Computed values

[GW (G0W0 from r2SCAN)] Rb3Er(PO4)2 (P-3m1) (remark: 4f levels left out): calculated band gap = 8.03 eV
[r2SCAN meta-GGA] AlMn4Hf5 (P4/mmm): mean Bader charge (Hf) = 1.02 e, mean Bader charge (Mn) = -1.07 e, mean Bader charge (Al) = -0.82 e